{"compound": "bare Mo(110) slab", "system": "MoO2Cl2 adsorbed on a full inhibitor layer of C6H6 (bound by C6H6 → C6H5* + ½ H2; 2.6 per nm²), less one molecule per cell,, 1.54 nm² cell, gas at 10 Pa", "method": "transition-state theory on rev-vdW-DF2//r²SCAN+rVV10", "remark": "not checked against measurements; with estimated vibrations", "log10 of the equilibrium fractional coverage of the molecular (non-dissociated) precursor state at 400 °C, ignoring its reactions": 0.0}
{"compound": "H interstitial in low-density amorphous InGaZnO4 (5.24 g/cm³)", "system": "168-atom sample no. 3, Fermi level at the conduction band minimum, against ½H2", "method": "DD-PBE0", "remark": "a learned potential made the glass; the activation energy is too high, to judge by measurements", "E_f + Em (lowest formation energy, long-range migration barrier), q = +1 [eV]": 0.62}
{"compound": "diamond cubic silicon", "space_group": "Fd-3m, cubic", "system": "Tl at a substitutional site, in its lowest form at each charge", "method": "DD-r²SCAN", "relaxation volume at charge -1, Fermi level at the top of the valence band [Å3]": 12.0, "trace of the relaxation volume tensor for q = -1, EF at the CBM [Å3]": 14.7, "rate of change of the formation energy with equibiaxial tensile strain in (001), charge -1, Fermi level at the top of the valence band [meV/%]": -94, "dE^f/dε under [110] uniaxial tension, charge state -1, EF = EV [meV/%]": -44}
{"compound": "gaseous Ga(SiMe3)Cl2", "system": "name: dichloro(trimethylsilyl)gallium", "method": "PBE0-D3(BJ)//ωB97X-D3(BJ)", "remark": "not checked against measurements", "vertical IE [eV]": 9.39, "adiabatic IP [eV]": 8.65, "vertical electron affinity [eV]": 0.30, "EA_adiab [eV]": 1.19, "vertical photodetachment energy of the anion [eV]": 2.21}
{"compound": "SiH2(NHtBu)2 adsorbed on dried amorphous SiO2, with strained, exposed Si and 1.4 free OH per nm²", "system": "coverage 0.69 per nm², intact", "method": "r²SCAN+rVV10", "remark": "this method missed its lab check; one small patch, and a learned potential made the glass; the surface is metastable, as it has a lower form", "adsorption energy (negative if bound) [eV]": -1.94}
{"compound": "Si-site As at the coincidence heterointerface of CoSi2(111) (Si termination) with Ti(0001)", "system": "one solute atom per 0.86 nm², matched at 7:12 surface cells, rotated by 10.9°, Ti strained by -2.2% and -2.2%", "method": "r2SCAN", "remark": "not checked against measurements; an idealized interface, with no sites tried inside the Ti; the partner has distorted; the fracture surfaces are metastable; the host has moments that may be an artifact; the interface was relaxed in a higher electronic state; the conductor would break within itself first", "free-surface segregation energy from a substitutional site in bulk CoSi2 (negative if bound) (solute on the Ti fracture surface) [eV]": -1.78}
{"compound": "aluminum", "space_group": "Fm-3m, cubic", "system": "H-O interstitial pair, 108-site supercell, 3.43 Å apart, sharing no host neighbours, H beside 4 Al, O beside 4 Al", "method": "RPBE on rescaled r²SCAN geometries", "remark": "not checked against measurements; takes r2SCAN's k-mesh correction, which is too large for this functional", "Eb (positive if bound) [eV]": 0.013}
{"compound": "zinc blende indium antimonide", "system": "substitutional As impurity at the In site", "method": "r²SCAN+rVV10 with HSE06 band edges", "remark": "an unsure finite-size correction; a charge may not be stable; a lower state may be missing; spin-orbit coupling matters here, and is left out; this method missed its lab check", "(2+/+) CTL above the VBM [eV]": 0.01, "(2+/+) CTL below the CBM [eV]": 0.35}
{"compound": "Cl-atom loss on electron ionization of gaseous ReOCl (products: ReO⁺ + Cl + 2 e⁻)", "method": "B2GP-PLYP-D3(BJ)//ωB97X-D3(BJ)", "remark": "not checked against measurements; a ground state's spin is unsure", "reaction threshold energy from thermochemistry at 0 K [eV]": 13.58}
{"compound": "bare (110) facet of NiAl", "system": "etch step ClF3(g) → ClF (on 1 Al) + F (on 1 Al) + F (on 2 Al) (ClF3 breaking its Cl-F bond), 0.92 nm² cell", "method": "r²SCAN+rVV10", "remark": "not checked against measurements", "reaction energy ΔEr from the isolated reactants to the product [eV]": -6.35}
{"compound": "substitutional fluorine impurity (F_O) in amorphous In-Ga-Zn-O of composition In:Ga:Zn = 4:2:3", "system": "at an O site originally bonded to Zn at 1.94 Å, In at 2.12 Å, In at 2.24 Å, In at 2.28 Å, Fermi level at the conduction band minimum, against ½F2 and ½O2", "method": "HISS", "remark": "a learned potential made the glass; not checked against measurements; one site in one model", "E_form, charge state +1 [eV]": -0.80, "E_form, charge state -1 [eV]": -0.53}
{"compound": "the gas-phase reaction AlCl2(OMe) → AlCl(OMe) + Cl", "method": "r²SCAN-D4//PBE0-D3(BJ)", "remark": "not checked against measurements", "bond dissociation enthalpy at 298 K [kJ/mol]": 480.4}
{"compound": "SiH2I on Cu(111)", "method": "r²SCAN+rVV10//rev-vdW-DF2", "remark": "the same calculation in rev-vdW-DF2 missed its lab check", "E_form (ref. SiH4(g), HI(g), H2(g)) [eV]": -2.15}
{"compound": "gas-phase reaction ScCp2(NiPr2) → ScCp2 + NiPr2", "method": "ωB97M-V//PBE0-D3(BJ)", "remark": "not checked against measurements", "bond dissociation enthalpy at 298 K [kJ/mol]": 296.9, "Gibbs free energy of reaction at 298 K and 1 bar [kJ/mol]": 229, "Gibbs free energy of reaction at 500 K and 1 bar [kJ/mol]": 183, "Gibbs free energy of reaction at 700 K and 1 bar [kJ/mol]": 138}
{"compound": "gaseous CdO", "system": "name: cadmium monoxide", "method": "binary-encounter-Bethe (BEB) theory on Hartree-Fock orbitals with an ωB97M-V threshold", "remark": "not checked against measurements; spin-contaminated", "k_ion (Maxwellian electrons, kBT = 2 eV) [m³/s]": 2.6e-16, "k_ion (Maxwellian electrons, kBT = 3 eV) [m³/s]": 1.6e-15, "k_ion (Maxwellian electrons, kBT = 5 eV) [m³/s]": 8.5e-15, "k_ion (Maxwellian electrons, kBT = 10 eV) [m³/s]": 3.9e-14}
{"compound": "dissociation of adsorbed CH2CCHCCH into adsorbed CHCCHCCH and H on the Al/Co-terminated CoAl(110) surface", "method": "rev-vdW-DF2", "remark": "not checked against measurements", "reaction energy for separately adsorbed reactants and products [eV]": -0.40}